DFT results

DFT (r2SCAN) gives Ir3Si2 (P-3m1, No. 164) an absorption cross section per particle volume (C_abs/V) for a small sphere immersed in water, 400 to 700 nm of 14 μm²/μm³ and an absorption cross section per particle volume (C_abs/V) for a small sphere immersed in water, 700 to 1350 nm of 9.5 μm²/μm³.
DFT (r2SCAN) predicts that Sc6CrSb2 (P-62m, No. 189) has an absorption cross section per particle volume (C_abs/V) for a small sphere immersed in water, 400 to 700 nm of 15 μm²/μm³ and an absorption cross section per particle volume (C_abs/V) for a small sphere immersed in water, 700 to 1350 nm of 5.7 μm²/μm³.
DFT (r2SCAN) predicts that Rh3CuAl4 (Pmmm, No. 47) has an absorption cross section per particle volume (C_abs/V) for a small sphere immersed in water, 400 to 700 nm of 24 μm²/μm³ and an absorption cross section per particle volume (C_abs/V) for a small sphere immersed in water, 700 to 1350 nm of 5.9 μm²/μm³.
DFT (r2SCAN) gives HfTa3Ga2 (Fmm2, No. 42) an absorption cross section per particle volume (C_abs/V) for a small sphere immersed in water, 400 to 700 nm of 13 μm²/μm³ and an absorption cross section per particle volume (C_abs/V) for a small sphere immersed in water, 700 to 1350 nm of 4.6 μm²/μm³.